## copper scandium sulfide (CuScS2) [No. 156]
a calculation of effective masses (r²SCAN on HSE06's structure, without spin-orbit coupling) results
m_h* along the lightest direction: 0.79 mₑ
largest principal effective mass of holes: 1.19 mₑ
energy separation to the next band at the valence band maximum: 0.00 eV
smallest vertical gap to the next band up among states near the conduction band edge: 1.44 eV
smallest energy separation to the next band among states near the valence band maximum: 0.00 eV
abs(E_c↑ − E_c↓): 0.00 eV

## Sb3AsO2S4 [No. 4]
r²SCAN+D4 results
m_h* along the lightest direction: 0.61 mₑ
largest principal effective mass of holes: 4.97 mₑ
energy separation to the next band at the valence band maximum: 0.09 eV
average in-plane hole effective mass: 0.77 mₑ
abs(E_c↑ − E_c↓): 0.00 eV
absolute VBM offset between spin channels: 0.00 eV

## magnesium indium nitride (Mg3In2N4) [No. 5]
r2SCAN results
m_h* along the lightest direction: 1.22 mₑ
largest principal effective mass of holes: 2.20 mₑ
density of states effective mass of holes m_dh: 2.57 mₑ
energy separation to the next band at the valence band maximum: 0.07 eV
smallest energy separation to the next band among states near the valence band maximum: 0.00 eV
absolute VBM offset between spin channels: 0.00 eV

## HgIn2S4 thiospinel
a calculation of effective masses (r²SCAN on HSE06's structure, without spin-orbit coupling) results
m_h* along the lightest direction: 1.15 mₑ
largest principal effective mass of holes: 1.15 mₑ
energy separation to the next band at the valence band maximum: 0.39 eV
smallest vertical gap to the next band up among states near the conduction band edge: 0.71 eV
smallest energy separation to the next band among states near the valence band maximum: 0.00 eV
larger of mean m_e* and mean m_h* at the r²SCAN level: 1.15 mₑ

## monoclinic NaSbS2 [C2/c]
a calculation of effective masses (r²SCAN on HSE06's structure, without spin-orbit coupling) results
m_h* along the lightest direction: 0.31 mₑ
largest principal effective mass of holes: 0.91 mₑ
energy separation to the next band at the valence band maximum: 0.83 eV
smallest vertical gap to the next band up among states near the conduction band edge: 0.00 eV
smallest energy separation to the next band among states near the valence band maximum: 0.76 eV
larger of mean m_e* and mean m_h* at the r²SCAN level: 0.46 mₑ

## CdIn2Se4 [P-42m]
a calculation of effective masses (r²SCAN on HSE06+D3's structure, without spin-orbit coupling) results
m_h* along the lightest direction: 0.84 mₑ
largest principal effective mass of holes: 1.20 mₑ
energy separation to the next band at the valence band maximum: 0.34 eV
smallest vertical gap to the next band up among states near the conduction band edge: 1.26 eV
smallest energy separation to the next band among states near the valence band maximum: 0.00 eV

## SbSeI [No. 62]
a calculation of effective masses (r²SCAN on HSE06+D3's structure, without spin-orbit coupling) results
m_h* along the lightest direction: 0.75 mₑ
largest principal effective mass of holes: 1.22 mₑ
energy separation to the next band at the valence band maximum: 0.08 eV
smallest vertical gap to the next band up among states near the conduction band edge: 0.00 eV
smallest energy separation to the next band among states near the valence band maximum: 0.00 eV

## ZnGeAsP [No. 3]
a calculation of effective masses (r²SCAN on HSE06's structure, without spin-orbit coupling) results
m_h* along the lightest direction: 0.20 mₑ
largest principal effective mass of holes: 0.62 mₑ
energy separation to the next band at the valence band maximum: 0.12 eV
smallest vertical gap to the next band up among states near the conduction band edge: 0.55 eV
smallest energy separation to the next band among states near the valence band maximum: 0.07 eV
larger of mean m_e* and mean m_h* at the r²SCAN level: 0.33 mₑ

## cubic AgNbO3
a calculation of effective masses (r²SCAN on HSE06's structure, without spin-orbit coupling) results
m_h* along the lightest direction: 1.84 mₑ
largest principal effective mass of holes: 1.84 mₑ
energy separation to the next band at the valence band maximum: 0.58 eV
smallest vertical gap to the next band up among states near the conduction band edge: 0.91 eV
smallest energy separation to the next band among states near the valence band maximum: 0.33 eV

## lead titanium tin oxide (Pb2TiSnO6) [No. 107]
a calculation of effective masses (r²SCAN on HSE06's structure, without spin-orbit coupling) results
m_h* along the lightest direction: 0.57 mₑ
largest principal effective mass of holes: 1.57 mₑ
energy separation to the next band at the valence band maximum: 0.33 eV
smallest vertical gap to the next band up among states near the conduction band edge: 0.13 eV
smallest energy separation to the next band among states near the valence band maximum: 0.25 eV

## ZrICl [R3m]
a calculation of effective masses (r²SCAN on HSE06+D3's structure, without spin-orbit coupling) results
m_h* along the lightest direction: 0.51 mₑ
largest principal effective mass of holes: 17.25 mₑ
density of states effective mass of holes m_dh: 3.40 mₑ
energy separation to the next band at the valence band maximum: 3.00 eV
smallest energy separation to the next band among states near the valence band maximum: 3.00 eV

## Na2GeTeO6 [No. 146]
a calculation of effective masses (r²SCAN on HSE06's structure, without spin-orbit coupling) results
m_h* along the lightest direction: 13.66 mₑ
largest principal effective mass of holes: 34.38 mₑ
energy separation to the next band at the valence band maximum: 0.16 eV
smallest vertical gap to the next band up among states near the conduction band edge: 3.21 eV
smallest energy separation to the next band among states near the valence band maximum: 0.01 eV

## Hg2AlPSe2 [No. 36]
a calculation of effective masses (r²SCAN on HSE06's structure, without spin-orbit coupling) results
m_h* along the lightest direction: 0.82 mₑ
largest principal effective mass of holes: 1.23 mₑ
energy separation to the next band at the valence band maximum: 0.03 eV
smallest vertical gap to the next band up among states near the conduction band edge: 0.66 eV
smallest energy separation to the next band among states near the valence band maximum: 0.00 eV
larger of mean m_e* and mean m_h* at the r²SCAN level: 1.01 mₑ

## chalcopyrite CuInS2 [I-42d]
a calculation of effective masses (r²SCAN on HSE06's structure, without spin-orbit coupling) results
m_h* along the lightest direction: 1.01 mₑ
largest principal effective mass of holes: 1.06 mₑ
energy separation to the next band at the valence band maximum: 0.04 eV
smallest vertical gap to the next band up among states near the conduction band edge: 1.86 eV
smallest energy separation to the next band among states near the valence band maximum: 0.00 eV
abs(E_c↑ − E_c↓): 0.00 eV
experiment: hole mass 1.3 m_e (roquesite, Hall effect)

## ordered Ba0.5Sr0.5O [No. 194]
a calculation of effective masses (r²SCAN on HSE06's structure, without spin-orbit coupling) results
m_h* along the lightest direction: 0.70 mₑ
largest principal effective mass of holes: 2.03 mₑ
energy separation to the next band at the valence band maximum: 0.51 eV
smallest vertical gap to the next band up among states near the conduction band edge: 0.66 eV
smallest energy separation to the next band among states near the valence band maximum: 0.10 eV
abs(E_c↑ − E_c↓): 0.00 eV

## cesium palladium gold chloride (Cs2PdAuCl5) [No. 123]
a calculation of effective masses (r²SCAN on HSE06's structure, without spin-orbit coupling) results
m_h* along the lightest direction: 2.53 mₑ
largest principal effective mass of holes: 4.29 mₑ
energy separation to the next band at the valence band maximum: 0.13 eV
smallest vertical gap to the next band up among states near the conduction band edge: 2.51 eV
smallest energy separation to the next band among states near the valence band maximum: 0.00 eV
maximum electron or hole effective mass over all directions (r2SCAN): 4.29 mₑ